Computed values

Crystal & Functional & d_min(adatom–W) at the lowest-energy adsorption site [Å] & z_ad − z_top(clean) at the lowest-energy site [Å] & q_Bader at the most stable adsorption site [e] & Magnitude of the adatom's Hirshfeld magnetic moment (spin only) at the lowest-energy site [Bohr magnetons] \\
\hline
lone Nb ad-atom on W(211) & PBEsol & 2.52 & 1.20 & 0.36 & 0.00 \\